r²SCAN+rVV10 predicts that a neutral Mg vacancy (V<sub>Mg</sub>) (6-fold site) in rhombohedral ordered MgGa<sub>0.5</sub>Al<sub>1.5</sub>O<sub>4</sub> (R3m) (supercell size: 56 atoms, reference: pure elements) (remark: doubtful: it includes the strain energy of another functional's geometry) has an E<sub>form</sub> of 9.5 eV. r²SCAN+rVV10 gives a neutral Sn vacancy (V<sub>Sn</sub>) (next to 1 Ag, 2 Au and 3 Ni) in monoclinic AgAuNi<sub>2</sub>Sn<sub>4</sub> (C2/m) (supercell size: 32 atoms, reference: pure elements) an E<sub>form</sub> of 2.3 eV. SOGGA11 gives a neutral Se vacancy (site 2 of 2) in PbSnSSe (Cm) (36-atom cell, from the pure elements) (remark: doubtful: it includes the strain energy of another functional's geometry) an E<sub>form</sub> of 2.3 eV. AM05 predicts that a neutral As-on-P antisite defect (As<sub>P</sub>) (site 3 of 4) in monoclinic As<sub>2</sub>Ga<sub>5</sub>InP<sub>4</sub> (Cm) (supercell size: 36 atoms, reference: pure elements) (remark: doubtful: it includes the strain energy of another functional's geometry) has an E<sub>form</sub> of 0.1 eV.